crystal	functional	remark	highest zone-center phonon [cm⁻¹]
211 MAX phase AlTa₂C	r²SCAN	without LO-TO splitting	667